DFT results

A nanosheet of SbAsN2 was studied in revPBE, where its calculated smallest valence-to-conduction band gap at the same k-point equals 1.873 eV. Within DFT-PBE, TaMo3As4 [P-6m2] is found to have a volume per atom of 16.7 Å3/atom. BaSrRuO4 [I4mm] (-4.5% biaxial strain in the (001) plane) was studied in DFT-PBEsol, where its calculated bandgap equals 0.00 eV. Within DFT-r2SCAN, Pb4AlV3O13 [R3m] is found to have a net spin moment of 0.00 Bohr magnetons per atom. Within DFT-PBEsol, HfGe2SiO8 [Pm] (-1.6% biaxial strain in the (001) plane) is found to have a longest Hf bond length in the first coordination shell of 2.102 Å and a strain perpendicular to the (001) plane of 1.752 %. Within DFT-HSE06, pre-perovskite PbTiO3 [I4/m] is found to have a calculated bandgap of 3.68 eV. LiLaVAs2 [Pmmm] (spins ferromagnetic) was studied in WC, where its net spin moment equals 0.41 Bohr magnetons per atom. Within HSEsol, a nanosheet of Pb2SSe (+2% uniaxial strain along a shortest lattice vector) is found to have a calculated smallest valence-to-conduction band gap at the same k-point of 1.723 eV. Within optB88-vdW, Ag2CuSn [P3m1] (at 8 GPa) is found to have a calculated bandgap of 0.00 eV. Within mBJ, Ge2HfTiO6 [I4mm] is found to have an electron effective mass m* of 0.46 m_0. Within DFT-PBE, Cd4HfSnO8 [P2/m] (-1% biaxial strain in the (010) plane) is found to have an E(ε) − E(0) of 2.289 meV atom⁻¹ and a mean in-plane stress σ_∥ (positive = tensile) of -2.553 GPa. Within DFT-PBE, W3Pt [Pm-3m] is found to have a K_0 of 300 GPa. Within DFT-PBEsol, Mg2GeSiO6 [R3] is found to have a harmonic mean of the directional hole effective masses of 2.215 m_0. Within MACE-MPA-0+D3(BJ) (machine-learned potential), HfNiGe [F-43m] (+2% biaxial strain in the (001) plane) is found to have a frequency of the lowest Γ-point optical mode (negative values denote imaginary frequencies) of 172.6 cm-1. Within PET-OMAD-S (machine-learned potential), Mg2Al5 [I4/mmm] (+2.4% uniaxial strain along [110], other dimensions held) is found to have an E(ε) − E(0) of 2.612 meV atom⁻¹ and a stress along the uniaxial loading direction (positive for tension) of 1.924 GPa. Ge2SiC [P-4m2] (+2% biaxial strain in the (001) plane) was studied in DFT-PBEsol, where its unit cell dimension a equals 3.636 Å, its unit-cell edge length c equals 5.088 Å, its calculated density equals 4.575 g/cm3, its ⟨d_NN⟩ equals 2.167 Å, its shortest Si–X distance (X in the first shell) equals 2.341 Å and its longest Si bond length in the first coordination shell equals 2.341 Å.